{"compound": "tetragonal LaPd2Al2", "space_group": "No. 129", "method": "DFT-PBEsol", "density of states within about 0.4 eV of the Fermi level [states/eV per atom]": 0.717}
{"compound": "tetragonal Y2BiO2", "space_group": "No. 139", "method": "hybrid DFT (HSE06)", "density of states within about 0.4 eV of the Fermi level [states/eV per atom]": 0.105}
{"compound": "Co5Pt6Ni", "space_group": "Immm", "system": "(001) surface, 11.3 Å film", "method": "DFT-PBEsol", "surface energy [J/m2]": 2.60}
{"compound": "orthorhombic In2SeS", "space_group": "No. 31", "system": "2D form, 2-layer-thick film", "method": "HSE06+D3", "cleavage energy [J/m2]": 0.19}
{"compound": "NbW2Ge2Si4", "space_group": "I4mm", "method": "DFT (r2SCAN)", "formation energy [eV/atom]": -0.23}
{"compound": "monoclinic Hg2Zn2S3Se", "space_group": "No. 8", "method": "WC", "mean electron effective mass [m_e]": 0.06}
{"compound": "hexagonal Y6PtIn2", "space_group": "No. 189", "system": "neutral interstitial O, 27-atom supercell", "method": "DFT (r2SCAN)", "largest shift of a host atom [Å]": 0.487}
{"compound": "orthorhombic ZnInPO", "space_group": "No. 26", "method": "SCAN+rVV10", "calculated band gap [eV]": 0.00}